PBEsol run on cubic CdSe(110) surface in Fm-3m, no. 225, 4.0 Å thin film finished: E_vac − E_CBM = 4.31 eV [measured: CdSe (wurtzite, P63mc): electron affinity 4.95 eV (300 K)]
PBEsol run on rhombohedral Hg2STe(11-20) surface in R3m, no. 160, 8.8 Å thin film finished: E_vac − E_CBM = 4.50 eV
revPBE run on Na2Te in Fm-3m, (111) surface, 12.3 Å film finished: E_vac − E_CBM = 1.60 eV
PBE+D3 run on MgO(001) surface, 4.2 Å thin film finished: E_vac − E_CBM = 1.48 eV [measured: MgO (Fm-3m): electron affinity 0.85 eV]
PBE+D3(BJ) run on monoclinic Ga2TeSe in Cm, no. 8, sheet, 1 ML (remark: doubtful) finished: E_vac − E_CBM = 3.81 eV
r2SCAN run on orthorhombic SnSi5(010) surface in Imm2, no. 44, 5.9 Å slab, dangling bonds saturated with H finished: E_vac − E_CBM = 3.12 eV
HSEsol run on orthorhombic MoSeTe in Pmn2_1, no. 31, sheet, layer count 4 (remark: doubtful: the step to a band edge, which was taken from another method's bands, may not hold here) finished: E_vac − E_CBM = 4.95 eV
PBEsol run on tetragonal GeSiO4(001) surface in P-42_1m, no. 113, 11.2 Å thin film finished: E_vac − E_CBM = 5.50 eV